| crystal | symmetry | system | functional | remark | result |
|---|---|---|---|---|---|
| ZrTa2MoS8 | Pmm2, #25 | - | MVS | - | density of states within about 0.4 eV of the Fermi level 0.348 states/eV per atom; spin polarisation near the Fermi level 16.88 %; largest spin moment on one atom 0.386 μB |
| InGeTe3 | P-31m, #162 | ultrathin sheet, 1-layer | rVV10 | - | electron affinity 4.66 eV |
| TaSnS3Se | P3m1, #156 | sulfur-site chlorine (Cl_S) (site 2 of 3), sublattice concentration 1/12 | r²SCAN+D3(BJ)-ATM | - | density of states within about 0.4 eV of the Fermi level 0.412 states/eV per atom |
| Sc2CrH6 | Fm-3m, #225 | chromium-site vanadium, sublattice concentration 1/4 | r²SCAN+rVV10 | - | net spin moment of the cell 1 μB; largest spin moment on one atom 0.623 μB |
| Ba2SrAg | Pnma, #62 | (010) face, t_film = 5.5 Å | r2SCAN | - | work function 2.26 eV |
| BaSrSeTe | R3m, #160 | (11-20) face, t_film = 11.6 Å | PBEsol | - | ionization potential 3.96 eV |
| Co2AsTe2 | P63/mmc | sheet, 3 layers | r²SCAN+rVV10 | - | density of states within about 0.2 eV of the Fermi level 0.448 states/eV per atom |
| HfZr2SnS8 | P3m1 | Sb substituting for S (site 1 of 8), 1 in 24 | PBE0 | - | calculated gap between filled and empty levels 0.000 eV |
| Nb3Te | Pm-3n | Se substituting for Te, 1 in 8 | r2SCAN | - | lattice constant a 5.253 Å; mean distance from the doped site to its 12 nearest neighbours 2.905 Å; change in volume per atom -0.956 % |
| AgGaTe2 | P-4m2, #115 | silver-site lead (Pb_Ag), sublattice concentration 1/8 | PET-MAD-S 1.6 (machine-learned potential) | - | substitution energy 0.62 eV |
| Ti4C3N | Pm-3m, #221 | neutral vacancy on the titanium sublattice (V_Ti) (next to 6 C), 32-site supercell | r2SCAN | - | density of states within about 0.4 eV of the Fermi level 0.254 states/eV per atom |
| Nb3Mo2Ru | Cmmm | - | r²SCAN+SOC | doubtful: it includes the strain energy of another functional's geometry | formation energy -0.24 eV/atom |
| NiAuAgIn2 | P3m1, #156 | (11-20) face, t_film = 6.6 Å | HSE06 | - | work function 4.37 eV |
| ZrTi2VN4 | R-3m, #166 | (11-20) face, t_film = 6.0 Å | HSE06 | - | work function 2.94 eV |
| Ca2BiF | P21/c | (001) surface, 3.4 Å film | HISS | - | calculated band gap 1.54 eV |
| SrGa5 | P6/mmm, #191 | - | HSEsol | - | density of states within about 0.2 eV of the Fermi level 0.376 states/eV per atom |
| Mn2Fe5Co | I4mm | - | PET-OMat-S (machine-learned potential) | - | formation energy 0.03 eV/atom |
| MgPd4As2 | P1, #1 | - | r2SCAN | - | lattice constant a 5.180 Å; lattice constant b 7.147 Å; lattice constant c 7.290 Å |
| In2CuMnS4 | I-42m | Re substituting for Mn, 1 in 4 | HSEsol | - | net spin moment of the cell 14.98 μB; largest spin moment on one atom 4.363 μB |
| Al2MoO6 | P42/mnm | - | GW (G0W0 from r²SCAN) | - | calculated band gap 2.40 eV |
| HfZr6In | P4/mmm | neutral Hf interstitial, 32-atom cell | HSE06 | - | density of states within about 0.4 eV of the Fermi level 0.855 states/eV per atom |
| Ga4AlSb5 | I-4 | neutral Al-on-Sb antisite (next to 4 Ga), 30-atom cell, from the pure elements | LDA | doubtful | formation energy 1.52 eV |
| PdPS | Pbcn | sheet, 1 layer | r²SCAN+D3(BJ) | - | electron affinity 4.53 eV |
| CsRbV2N4 | F-43m, #216 | - | MACE-MPA-0 (machine-learned potential) | - | volume 18.2 Å³/atom |
| VRhSb | F-43m, #216 | (110) face, t_film = 6.4 Å | HSE06 | doubtful: it includes the strain energy of another functional's geometry | surface energy 1.15 J/m2 |
| In2Ga2N3As | R3m, #160 | - | r2SCAN | - | density of states within about 0.4 eV of the Fermi level 0.066 states/eV per atom |
| ZrTaN3 | Pnma, #62 | (100) face, t_film = 8.6 Å | HSE06 | - | mean distance to the nearest neighbour 2.068 Å; distance between the film's outermost nuclei 7.788 Å; shortest distance between two atoms 1.907 Å |
| KNa2NiO2 | I4/mmm | - | PBEsol+SOC | - | largest spin moment on one atom 0.729 μB; largest orbital moment on one atom, in size 0.219 μB |
| Al3As2Sb | P6_3mc, #186 | - | LDA | doubtful: it includes the strain energy of another functional's geometry | formation energy -0.35 eV/atom |
| Sc2Ni6Si | P-3m1, #164 | (0001) face, t_film = 21.2 Å | HSE06 | - | calculated band gap 0.00 eV |
| Li3SmBi2 | P-3m1, #164 | (10-10) face, t_film = 4.1 Å | LDA+U | - | density of states within about 0.2 eV of the Fermi level 0.598 states/eV per atom; spin polarisation near the Fermi level 0.12 %; largest spin moment on one atom 5.757 μB |
| Cu5Al4 | I4/mmm, #139 | (110) face, t_film = 22.2 Å | HISS | doubtful: it includes the strain energy of another functional's geometry | surface energy 1.48 J/m2 |